Task: estimate the PET-OMat-S (machine-learned potential) result for Ru3WGe4 (space group R3) (remark: without LO-TO splitting).
Answer: highest zone-center phonon frequency 292 cm-1

Q: What does SOGGA11 give for C6H8Cl6Cu2N4 (space group P-1, No. 2) (-2.4% biaxial strain in the (001) plane, other dimensions held) (remark: not the ground state)?
A: The largest spin moment on one atom is 0.536 μB.

Task: estimate the PET-MAD-S 1.6+D3(BJ) (machine-learned potential) result for WMo3S6Se2 (space group Imm2) (at 1 GPa).
Answer: volume 18.1 Å³/atom

Q: What does r2SCAN+D3(BJ) give for VS3 (space group Cmcm, No. 63) (remark: not the ground state; doubtful: a missing or small moment may come from starting with too little spin, or none)?
A: The formation energy is -0.79 eV/atom.